Simulation summary

amorphous InGaZnO4 of low density (5.53 g/cm³), Ga atom (bonded to 4 O at 1.83 to 1.91 Å), defect-free, quenched sample 7 / LAK on r2SCAN geometries (remark: such values missed their lab check; a learned potential made the glass) / quadrupole coupling C_Q of ⁷¹Ga -18.4 MHz